DFT results

Q: What does LDA give for the (10-10) surface of CoNi2Si6 in P-3m1 (9.8 Å film) (remark: doubtful)?
A: The density of electronic states g(E) within roughly 0.2 eV on either side of the Fermi level is 0.296 states/eV per atom.

Task: estimate the r2SCAN result for a (001)-oriented film of Sr<sub>2</sub>VO<sub>4</sub> (approx. thickness 13 Å, Pb instead of the outermost Sr).
Answer: density of electronic states g(E) within roughly 0.2 eV on either side of the Fermi level 0.361 states/eV per atom, spin polarization around the Fermi energy 97.87 % and maximum site-projected spin moment 0.793 μB